* α-cristobalite SiO2 [P41212, tetragonal]: PBE+D3(BJ) (remark: doubtful: it includes the strain energy of another functional's geometry) energy difference ΔE with respect to the I-4m2 phase -60.60 meV/atom
* 8H-ZnS [P63mc, hexagonal], (0001) plane strained biaxially by +0.8%: DFT (r2SCAN) effective mass of electrons 0.20 m0; vs lab value: unstrained ZnS (phase not stated): electron mass = 0.28 m_e (at Γ)